Computed values

According to ωB97X-D3(BJ), gaseous PdCpF (name: (cyclopentadienyl)fluoropalladium) (remark: a ground state's spin is unsure) has a Hirshfeld charge on Pd of 0.70 e, a Hirshfeld partial charge on the cyclopentadienyl (Cp) ligand of -0.20 e, a Hirshfeld charge on F of -0.49 e, a Pd Hirshfeld spin population of 1.18, a Hirshfeld spin density on the cyclopentadienyl ligand of 0.67 and a F Hirshfeld spin population of 0.14.
At the ωB97X-D3(BJ) level, gaseous PdI2⁻ (doublet, anion of: palladium diiodide) shows a Hirshfeld charge on Pd of 0.33 e, a net charge on each I atom from Hirshfeld population analysis of -0.67 e, a Pd Hirshfeld spin population of 0.90 and a Hirshfeld spin on each I of 0.05.